At the PET-OMAD-S (machine-learned potential) level, a (100)-oriented Re2SiGe surface (space group P2_1) (4.8 Å film) shows an E_surf of 1.82 J/m².

At the PBE level, the (110) surface of Cs2TlFeF6 (space group Fm-3m) (6.6 Å film) shows an E_surf of 0.16 J/m².

At the PBE level, the neutral oxygen vacancy (V_{O}) (site 6 of 8) in Be2Al3GaO8 (space group Pm) (42-atom cell, from the pure elements) shows a formation enthalpy of 6.57 eV.

At the PET-OMat-S (machine-learned potential) level, I substituting for Te in rock-salt SrTe (space group Fm-3m) (1 in 16) shows a substitution energy E_sub of 0.46 eV.

At the PBE level, a (010)-oriented TiNbSi4 surface (space group Amm2) (3.5 Å film) shows a DOS near E_F (about ±0.2 eV) of 0.946 states/eV per atom.

At the PBE level, sulfur on the nitrogen site (S_{N}) (site 2 of 3) in Sc3InN4 (space group Fmmm) (1 in 16) shows a substitution energy E_sub of 1.22 eV.

According to HSE06@PBE, a (10-10)-oriented wurtzite cadmium sulfide surface (10.7 Å film) has a calculated smallest direct gap of 2.371 eV. As measured, bulk CdS (hexagonal, P63mc) has a band gap of 2.42 eV.

At the PBE level, antimony on the platinum site (Sb_{Pt}) in PtTe (space group R-3m) (1 in 14) shows a DOS near E_F (about ±0.4 eV) of 0.477 states/eV per atom.